Calculated properties

Calculations on the (100) surface of Ru2CoAl3 in P4/nmm (4.1 Å film) with HSE06 (remark: doubtful) yield a vacuum work function of 4.6 eV.
With r2SCAN, we obtain for C14 Laves phase LuRe2 (10-10) (slab thickness = 13.8 Å) a vacuum work function of 3.5 eV.